optB88-vdW//r2SCAN+rVV10 run on amorphous SiO2 with 4.1 OH per nm², reaction [C5H13O2Si]* + Ru(PhEt)(Et-chd) → [C5H13O2Si]Ru(PhEt)* + Et-chd (Ru(PhEt)(Et-chd) = (1-ethyl-1,4-cyclohexadiene)(ethylbenzene)ruthenium) at a full inhibitor layer of trimethoxy(propyl)silane (bound by Si(nPr)(OMe)3 + H* → SiC5H13O2* + CH4O; 2.8 per nm²), 1.45 nm² cell (remark: not checked against measurements; crowded by its periodic images; from a constrained structure, not a true saddle; one patch of a glass that a learned potential made; the constraint may raise the top; the slab has a lower form; the true top may be higher) finished: Ea from the adsorbed state = 2.85 eV
HSE06-D3(BJ)//r2SCAN+rVV10 run on a-Si3N4 slab terminated by NH2 (4.3 nm⁻²) and NH (4.3 nm⁻²), reaction B2H6 → B2H6* (in which its B-H bond parts), 1.16 nm² cell (remark: r2SCAN+rVV10 missed its lab check on barriers; its edge-sharing tetrahedra may be unusually reactive; one patch of a glass that a learned potential made; the slab has a lower form) finished: Ea from the adsorbed state = 0.12 eV, ETS relative to the separated reactants = -0.33 eV
RPBE//r2SCAN+rVV10 run on bare Mo(110), reaction PhPO3H2 → C6H6O3P* + H* (by O-H scission; PhPO3H2 = phenylphosphonic acid), 1.12 nm² cell (remark: r2SCAN+rVV10 missed its lab check on barriers) finished: Ea from the adsorbed state = 0.08 eV, ETS relative to the separated reactants = -1.35 eV
ωB97M-V//r2SCAN+rVV10 run on dimer-reconstructed Si(100)-(2×1) surface with each dimer atom capped by one Cl, etch step (*Ge)SiCl3 → *GeCl + SiCl2(g) (SiCl2 leaving; once the site has reacted with 2 Cl2; Ge in place of two of the site's Si neighbours), 1.18 nm² cell (remark: r2SCAN+rVV10 missed its lab check on barriers; includes the strain of a crowded layer) finished: ΔE‡ = 1.40 eV, reverse barrier from the adsorbed products = 0.31 eV, overall activation barrier including product desorption (maximum energy increase from any state to a subsequent one) = 1.40 eV
rev-vdW-DF2//r2SCAN+rVV10 run on strained Si0.5Ge0.5(001)-(2×1):H, lattice-matched in plane to Si (−2.0%), with the reaction site excluded from the H coverage, reaction SiH2Cl2(g) → SiH2Cl* + Cl* (dissociative adsorption) at the two atoms of one dimer (bare Ge and bare Ge), 2.36 nm² cell (remark: r2SCAN+rVV10 missed its lab check on barriers; one random arrangement of the alloy) finished: activation barrier from the adsorbed state = 0.53 eV, ETS relative to separated reactants = 0.11 eV, Ea,rev = 1.38 eV, effective energy barrier (largest climb from any state to any later state on the path) = 0.53 eV
optB88-vdW//r2SCAN+rVV10 run on amorphous Al2O3 film surface with an areal OH density of 7.2/nm², reaction O-H* + Mo(NtBu)2(NMe2)2 → O-Mo(NtBu)2(NMe2)* + HNMe2 (Mo(NtBu)2(NMe2)2 = bis(tert-butylimido)bis(dimethylamido)molybdenum) at a full inhibitor layer of (dimethylamino)trimethylsilane (bound by SiMe3(NMe2) + H* → SiC3H9* + C2H7N; 2.7 per nm²), 1.11 nm² cell (remark: not checked against measurements; crowded by its periodic images; one patch of a glass that a learned potential made; the slab has a lower form) finished: Ea from the adsorbed state = 2.92 eV
r2SCAN+rVV10 run on fluorinated beta-Ga2O3(010), 11.6 F/nm², ligand transfer F* + TiCl4 → Cl* + TiFCl3, which hands Cl to a top Ga atom (originally bonded to 3 F and 2 O; already with 1 Cl in place of as many F), 1.37 nm² cell (remark: this method missed its lab check on barriers; a higher saddle may lie on the way; a lower path may exist; the surface is metastable, as it has a lower form) finished: intrinsic activation energy (relative to the adsorbed reactant) = 0.63 eV, transition state energy with respect to the separated reactants = -0.63 eV, reverse barrier from the adsorbed products = 0.79 eV
RPBE//r2SCAN+rVV10 run on GaAs(110), with one OH on each top Ga and one H on each top As, etch step *Ga + *AsH2 + HCl(g) → *Ga-Cl + AsH3(g) (HCl turning AsH2 into AsH3; once the site has reacted with 1 HCl), 1.35 nm² cell (remark: not checked against measurements; a barrierless path may exist; a higher saddle may lie on the way; a lower path may exist; a surface atom is also pulled from its site; other bonds change too; the saddle covers only a later part of the step; the surface is metastable, as it has a lower form) finished: intrinsic activation energy (relative to the adsorbed reactant) = 0.94 eV
r2SCAN+rVV10 run on otherwise H-saturated Ge(001)(2×1), reaction AsH3(g) → AsH2* + H* (dissociative adsorption) at the two atoms of one dimer (bare Ge and bare Ge), 2.56 nm² cell (remark: this method missed its lab check on barriers) finished: activation barrier from the adsorbed state = 0.62 eV, ETS relative to separated reactants = -0.12 eV, Ea,rev = 1.80 eV
RPBE//r2SCAN+rVV10 run on bare copper(111), reaction SiH3(NSi2H6) → SiH2(NSi2H6)* + H*, 0.88 nm² cell (remark: r2SCAN+rVV10 missed its lab check on barriers) finished: Ea from the adsorbed state = 0.07 eV, ETS relative to the separated reactants = 1.11 eV
r2SCAN+rVV10 run on clean Si(001)-(2×1) surface with a nearby Sb atom in the nearest equivalent top site without a bond to the reaction site, reaction SiH2Cl2(g) → SiHCl2* + H* (dissociative adsorption) at the two atoms of one dimer (bare Si and bare Si), 2.36 nm² cell (remark: this method missed its lab check on barriers) finished: activation barrier from the adsorbed state = 0.20 eV, ETS relative to separated reactants = -0.23 eV, Ea,rev = 2.22 eV, effective energy barrier (largest climb from any state to any later state on the path) = 0.20 eV
r2SCAN+rVV10 run on bare W(110), reaction C5H13O2Si* + H2O → C5H14O2Si + OH* at a full inhibitor layer of trimethoxy(propyl)silane (bound by Si(nPr)(OMe)3 → SiC5H13O2* + CH2O* + ½ H2; 2.0 per nm²), 1.48 nm² cell (remark: this method missed its lab check on layers' densities and losses; a higher saddle may lie on the way; the reference surface relaxed to a lower form) finished: Ea from the adsorbed state = 0.28 eV, ETS relative to the separated reactants = -0.12 eV
rev-vdW-DF2//r2SCAN+rVV10 run on hydroxylated monoclinic HfO2(001), with 7.6 bridging OH per nm², reaction O-H* + AlMe2(OiPr) → O-AlMe(OiPr)* + CH4 (first ligand exchange), 1.06 nm² cell (remark: r2SCAN+rVV10 missed its lab check on barriers) finished: Ea (from the adsorbed state) = 0.66 eV, TS energy relative to isolated reactants = -1.82 eV, reverse barrier from the adsorbed products = 0.78 eV
r2SCAN+rVV10 run on clean strained-Si (001) surface (2×1, +3.0% in-plane strain), reaction Al (second layer) + Si (top layer) → Al (top layer) + Si (second layer) (direct exchange between the top two layers; the two bonded atoms swap places directly, with no adatom or vacancy to help), 2.51 nm² cell (remark: not checked against measurements; a bare dimer is flat rather than buckled in some state; its electronic state is in doubt; on this stretched face a flat dimer may be lower) finished: activation barrier relative to an intermediate = 1.86 eV, Ea,rev = 2.35 eV
r2SCAN+rVV10 run on clean SrO-terminated (001) surface of tetragonal SrTiO3, etch step *OH + *OH → *O + H2O(g) (H2O forming from OH and a neighbouring OH; once the site has reacted with 2 HF), 1.21 nm² cell (remark: not checked against measurements; the initial surface may have a lower form) finished: ΔE‡ = 0.90 eV, barrier for the reverse step, starting from an intermediate = 0.17 eV
rev-vdW-DF2//r2SCAN+rVV10 run on bare ruthenium(0001), reaction aniline → NHPh* + H* (by N-H scission), 1.01 nm² cell (remark: r2SCAN+rVV10 missed its lab check on barriers) finished: Ea from the adsorbed state = 0.91 eV, ETS relative to the separated reactants = -2.12 eV
RPBE//r2SCAN+rVV10 run on OH-covered a-Ta2O5 with 4.7 OH nm⁻², reaction O-H* + Zr(NMe2)4 → O-Zr(NMe2)3* + HNMe2 (first ligand exchange), 1.27 nm² cell (remark: r2SCAN+rVV10 missed its lab check on barriers; a barrierless path may exist; a lower path may exist; one patch of a glass that a learned potential made) finished: activation barrier from the adsorbed state = 0.14 eV, ETS relative to separated reactants = 0.47 eV, reverse barrier from the adsorbed products = 0.55 eV
rev-vdW-DF2//r2SCAN+rVV10 run on stepped (000-1) surface of 4H-SiC (bilayer step height), all other surface sites capped by H, reaction F* + H* → HF(g) (recombinative desorption) at an atom of a step's edge and the lower terrace's nearest (Si-F and C-H), 2.62 nm² cell (remark: r2SCAN+rVV10 missed its lab check on barriers; a state with two lone dangling bonds may have a lower, spin-polarized form; the saddle may be that of another motion) finished: forward reaction barrier, Ea,fwd = 4.57 eV, reverse barrier from the adsorbed products = 0.04 eV, effective energy barrier including the desorption step (largest climb from any state to any later state) = 4.88 eV
optB88-vdW//r2SCAN+rVV10 run on bare TiN(100), reaction RuO4 → RuO4* (between the inhibitors) at a full inhibitor layer of benzotriazole (bound by benzotriazole → C6H4N3* + ½ H2; 5.0 per nm²), less one molecule per cell,, 1.78 nm² cell (remark: not checked against measurements; the adsorbed precursor is ionized, so this holds only at about one per cell; the top may be a constrained point on the way into the layer) finished: Ea from the adsorbed state = 0.95 eV
optB88-vdW//r2SCAN+rVV10 run on GaN(0001) surface terminated by OH on three quarters of the top Ga and by H2O on the remaining quarter, reaction O-H* + SiMe3(NMe2) → O-SiMe3* + HNMe2 (SiMe3(NMe2) = (dimethylamino)trimethylsilane), 1.05 nm² cell (remark: r2SCAN+rVV10 missed its lab check on barriers; the polar slab has an unscreened field; the saddle may be that of another motion; the slab has a lower form) finished: Ea from the adsorbed state = 1.35 eV, ETS relative to the separated reactants = 0.57 eV
r2SCAN+rVV10 run on hydroxylated rutile-phase SnO2(110) bearing 4.7 terminal and 4.7 bridging OH groups per nm², reaction O-H* + GaEt3 → O-GaEt2* + C2H6 (first ligand exchange), 1.29 nm² cell (remark: this method missed its lab check on barriers; other bonds change too; sensitive to the slab's thickness) finished: activation barrier from the adsorbed state = 0.43 eV, ETS relative to separated reactants = -0.61 eV, reverse barrier from the adsorbed products = 1.83 eV, effective energy barrier including the desorption step (largest climb from any state to any later state) = 0.43 eV
HSE06-D3(BJ)//r2SCAN+rVV10 run on clean strained-Si (001) surface (2×1, +1.5% in-plane strain), reaction Sn (second layer) + Si (top layer) → Sn (top layer) + Si (second layer) (direct exchange between the top two layers; the two bonded atoms swap places directly, with no adatom or vacancy to help), 2.44 nm² cell (remark: not checked against measurements; a bare dimer is flat rather than buckled in some state; on this stretched face a flat dimer may be lower) finished: forward reaction barrier, Ea,fwd = 1.34 eV, reverse barrier relative to an intermediate state = 1.71 eV
rev-vdW-DF2 on r2SCAN+rVV10 geometries run on glassy ZrO2, reaction Zr-O + NH3 → Zr-NH2 + H-O of one molecule with one Zr-O bond, at one 2.03 Å bond picked for a low transition state, with the attacked Zr bonded to 7 O, and the leaving O to 3 Zr at angles of 106° and 110° to the bond (remark: barely checked against measurements; a learned potential made the glass; other bonds change too; probably about 0.2 eV too low, to judge by coupled cluster on molecules; the search is unsure in glasses with a metal; includes the molecule's move from another atom, where it may react more easily; the attacked bond doesn't fully break) finished: activation energy relative to the molecule's lowest-energy state next to the bond = 0.55 eV
HSE06-D3(BJ)//r2SCAN+rVV10 run on OH-terminated wz-CoO(0001), 5.7 bridge-bonded OH per nm², a model for cobalt's native oxide, reaction H2 → H* + H*, 1.40 nm² cell (remark: r2SCAN+rVV10 missed its lab check on barriers) finished: Ea from the adsorbed state = 0.43 eV, ETS relative to the separated reactants = 0.31 eV
r2SCAN+rVV10 run on 5-fold site on the ScF3(100) surface, ligand transfer F* + Si(CH3)4 → CH3* + SiF(CH3)3, which hands CH3 to a top Sc atom (originally bonded to 5 F), 1.62 nm² cell (remark: this method missed its lab check on barriers) finished: intrinsic activation energy (relative to the adsorbed reactant) = 1.82 eV, transition state energy with respect to the separated reactants = 0.97 eV, reverse barrier from the adsorbed products = 0.88 eV
ωB97M-V//r2SCAN+rVV10 run on clean GaAs(110), reaction Zn (adatom) + Ga (top layer) → Zn (top layer) + Ga (adatom) (an adatom's exchange into the top layer), 1.35 nm² cell (remark: not checked against measurements) finished: forward reaction barrier, Ea,fwd = 1.13 eV, Ea,rev = 1.08 eV
r2SCAN+rVV10 run on clean Si(001)-2×1, strained by +3.0% in its plane, with its top layer of Bi, reaction 2 Bi (top layer) → Bi2(g) + a dimer vacancy (desorption of a group V dimer) at the two atoms of one dimer (bare Bi and bare Bi), 2.51 nm² cell (remark: not checked against measurements; for the first to leave a perfect terrace; no saddle was found) finished: forward reaction barrier, Ea,fwd = 5.00 eV
optB88-vdW//r2SCAN+rVV10 run on Cu2O(100) with 5.6 bridging OH per nm² (a model of copper's native oxide), reaction O-H* + Mo(NtBu)2(NMe2)2 → O-Mo(NtBu)(NHtBu)(NMe2)2* (Mo(NtBu)2(NMe2)2 = bis(tert-butylimido)bis(dimethylamido)molybdenum), 1.43 nm² cell (remark: r2SCAN+rVV10 missed its lab check on barriers; a higher saddle may lie on the way; an unconfirmed saddle) finished: Ea from the adsorbed state = 0.82 eV, ETS relative to the separated reactants = -0.57 eV
ωB97M-V//r2SCAN+rVV10 run on fluorinated wz-ZnO(10-10), 11.9 F nm⁻², ligand transfer F* + NbCl5 → Cl* + NbFCl4, which hands Cl to a top Zn atom (originally bonded to 4 F and 1 O), 1.34 nm² cell (remark: r2SCAN+rVV10 missed its lab check on barriers; a higher saddle may lie on the way; a ligand has nearly transferred in the adsorbed state; a lower path may exist; much of the barrier may be the way back from a partly reacted state; the surface is metastable, as it has a lower form) finished: intrinsic activation energy (relative to the adsorbed reactant) = 0.26 eV
optB88-vdW//r2SCAN+rVV10 run on amorphous TiO2 film surface with an areal OH density of 4.1/nm², reaction MoCl5 → MoCl4* + Cl* at a full inhibitor layer of bis(dimethylamino)dimethylsilane (bound by SiMe2(NMe2)2 + H* → SiC4H12N* + C2H7N; 2.0 per nm²), 1.46 nm² cell (remark: not checked against measurements; one patch of a glass that a learned potential made; the adsorbed precursor is ionized, so this holds only at about one per cell) finished: Ea from the adsorbed state = 0.30 eV
r2SCAN+rVV10 run on amorphous SiO2 with one OH group per six Si atoms (Si36O75H6 model), reaction Si-OH + NH3 → Si-NH2 + H2O of one molecule with one Si-OH bond, at one 1.62 Å bond picked for a low product, with the attacked Si bonded to 4 O, and the leaving O to 1 H and 1 Si at an angle of 114° to the bond (remark: barely checked against measurements; the glass is a bond-switching model; other bonds change too; probably about 0.2 eV too low, to judge by coupled cluster on molecules; the highest of 2 saddles; includes the molecule's move from another atom, where it may react more easily) finished: activation energy relative to the molecule's lowest-energy state next to the bond = 1.69 eV
r2SCAN+rVV10 run on Ru(0001) surface covered by disordered RuO2 with 3.8 OH/nm² (Ru native-oxide model), reaction TiCl4 → TiCl3* + Cl*, 1.57 nm² cell (remark: this method missed its lab check on barriers; a lower path may exist; a structure isn't fully relaxed; its electronic state is in doubt; one patch of a glass that a learned potential made; the reference surface relaxed to a lower form) finished: Ea from the adsorbed state = 1.05 eV, ETS relative to the separated reactants = -1.16 eV